Within rev-vdW-DF2, Cl–H bond scission in adsorbed HCl on Mo(110) with a Cl precoverage of 5.3 × 10^14 cm⁻² (A = 1.12 nm²) (remark: the saddle is mainly another motion than the bond's breaking) is found to have a Cl-H bond length in the transition state (breaking bond) of 1.32 Å, an absolute value of the transition-state imaginary frequency, frozen slab of 239 1/cm, a net Bader charge of the adsorbate at the transition state of -0.02 e and a change in forward activation energy on including zero-point energy of -0.03 eV.